Simulation summary

We ran r2SCAN-D4//ωB97X-D3(BJ) on the dissociative attachment of a free electron to RuH2F2 (gas phase, products RuH2F⁻ and F) (remark: not checked against measurements) and found that its thermochemical reaction threshold ΔE(0 K) is 3.08 eV.